Computed values

Calculations on Cl3Li2 in C2/m, no. 12 with r2SCAN meta-GGA yield a net magnetic moment μ of 0.00 μB/atom. With r2SCAN meta-GGA, we obtain for Al2GdLaO6 in R32, no. 155 a net magnetic moment μ of 0.70 μB/atom. With r²SCAN+U, we obtain for Al2MnO5 in C2/m, no. 12 (remark: the magnetic order is undecided) a net magnetic moment μ of 0.38 μB/atom. With r²SCAN+D4, we obtain for SbN2S2Cl5 in C2/m a net magnetic moment μ of 0.00 μB/atom. Calculations on Ba4Fe4O11 in Cmmm, no. 65 with r2SCAN meta-GGA yield a net magnetic moment μ of 0.00 μB/atom. Calculations on PbMnO3 in P1 with r²SCAN+rVV10 (remark: the magnetic order is undecided) yield a net magnetic moment μ of 0.25 μB/atom. With r2SCAN meta-GGA, we obtain for Mo3Na2S13 in Cm, no. 8 a net magnetic moment μ of 0.00 μB/atom. With DFT (PBEsol), we obtain for PtRh2 in Fddd, no. 70 a net magnetic moment μ of 0.00 μB/atom. Calculations on K2LiNbF6 in I4/mmm with r2SCAN meta-GGA yield a net magnetic moment μ of 0.00 μB/atom. With r²SCAN+rVV10, we obtain for Sb5ScTh3 in P6_3/mcm, no. 193 a net magnetic moment μ of 0.00 μB/atom. With r2SCAN meta-GGA, we obtain for SrPbFe2O5 in P4/mmm a net magnetic moment μ of 0.00 μB/atom. With DFT (PBE), we obtain for InRhSm2 in Fm-3m, no. 225 (remark: 4f moments left out) a net magnetic moment μ of 0.00 μB/atom.